Calculated properties

monoclinic ordered TiGe0.5Si0.5 [P2_1/m] by DFT-r2SCAN => percent change of axes for 1 percent of volume (a) 0.30, percent change of axes for 1 percent of volume (b) 0.29, percent change of axes for 1 percent of volume (c) 0.41
orthorhombic Zr2Ga3 [Fdd2] by DFT-r2SCAN => percent change of axes for 1 percent of volume (a) 0.33, percent change of axes for 1 percent of volume (b) 0.31, percent change of axes for 1 percent of volume (c) 0.35
Ba3Al10GeO20 [C2/m] by DFT-r2SCAN => percent change of axes for 1 percent of volume (a) 0.40, percent change of axes for 1 percent of volume (b) 0.30, percent change of axes for 1 percent of volume (c) 0.31
monoclinic LiDyW2O8 [P2/c] by DFT-r2SCAN => percent change of axes for 1 percent of volume (a) 0.08, percent change of axes for 1 percent of volume (b) 0.81, percent change of axes for 1 percent of volume (c) 0.38
AgTaO(SeO3)2 [Cmcm] by r2SCAN+rVV10 => percent change of axes for 1 percent of volume (a) 0.45, percent change of axes for 1 percent of volume (b) 0.44, percent change of axes for 1 percent of volume (c) 0.12
monoclinic WO(P2O7) [C2/m] by r2SCAN+rVV10 => percent change of axes for 1 percent of volume (a) 0.91, percent change of axes for 1 percent of volume (b) 0.04, percent change of axes for 1 percent of volume (c) 0.01
tetragonal Zn2SnSiP4 [I-4] by DFT-r2SCAN => percent change of axes for 1 percent of volume (a) 0.34, percent change of axes for 1 percent of volume (c) 0.31
tetragonal CuInSiTe4 [I-4] by r2SCAN+rVV10 => percent change of axes for 1 percent of volume (a) 0.37, percent change of axes for 1 percent of volume (c) 0.26
Ba4AgCuO6 [Cmcm] by DFT-r2SCAN => percent change of axes for 1 percent of volume (a) 0.19, percent change of axes for 1 percent of volume (b) 0.38, percent change of axes for 1 percent of volume (c) 0.44
tetragonal Pt5InSi [P4/mmm] by DFT-r2SCAN => percent change of axes for 1 percent of volume (a) 0.31, percent change of axes for 1 percent of volume (c) 0.37
monoclinic Cr2TiS4 [C2/m] by DFT-r2SCAN => percent change of axes for 1 percent of volume (a) 0.42, percent change of axes for 1 percent of volume (b) 0.32, percent change of axes for 1 percent of volume (c) 0.31
monoclinic Ca4SmO(BO3)3 [Cm] by DFT-r2SCAN => percent change of axes for 1 percent of volume (a) 0.32, percent change of axes for 1 percent of volume (b) 0.34, percent change of axes for 1 percent of volume (c) 0.35
Ti4CoBi2 [I4/mcm] by DFT-r2SCAN => percent change of axes for 1 percent of volume (a) 0.38, percent change of axes for 1 percent of volume (c) 0.24
orthorhombic Mn2Fe3Al3 [Immm] by DFT-r2SCAN => percent change of axes for 1 percent of volume (a) 0.35, percent change of axes for 1 percent of volume (b) 0.36, percent change of axes for 1 percent of volume (c) 0.28
tsumoite (BiTe) by r2SCAN+rVV10 => percent change of axes for 1 percent of volume (a) 0.17, percent change of axes for 1 percent of volume (c) 0.66
tetragonal Pd5GaAs [P4/mmm] by DFT-r2SCAN => percent change of axes for 1 percent of volume (a) 0.34, percent change of axes for 1 percent of volume (c) 0.33
Chevrel-phase Mo3Se4 by DFT-r2SCAN => percent change of axes for 1 percent of volume (a) 0.39, percent change of axes for 1 percent of volume (c) 0.23
monoclinic Ba3V4O13 [C2/c] by DFT-r2SCAN => percent change of axes for 1 percent of volume (a) 0.03, percent change of axes for 1 percent of volume (b) 0.26, percent change of axes for 1 percent of volume (c) 0.39
orthorhombic BiIn2SbO8 [Cmmm] by DFT-r2SCAN => percent change of axes for 1 percent of volume (a) 0.32, percent change of axes for 1 percent of volume (b) 0.52, percent change of axes for 1 percent of volume (c) 0.15
Cu2ZnSnS4 [I-4] by DFT-r2SCAN => percent change of axes for 1 percent of volume (a) 0.34, percent change of axes for 1 percent of volume (c) 0.32
tetragonal Pt2CuIn [P4/mmm] by DFT-r2SCAN => percent change of axes for 1 percent of volume (a) 0.34, percent change of axes for 1 percent of volume (c) 0.33
tetragonal SrRu2P2 [I4/mmm] by DFT-r2SCAN => percent change of axes for 1 percent of volume (a) 0.13, percent change of axes for 1 percent of volume (c) 0.75
rhombohedral Pd3S2 [R32] by DFT-r2SCAN => percent change of axes for 1 percent of volume (a) 0.32, percent change of axes for 1 percent of volume (c) 0.37
hexagonal CoRu3 [P-6m2] by DFT-r2SCAN => percent change of axes for 1 percent of volume (a) 0.33, percent change of axes for 1 percent of volume (c) 0.34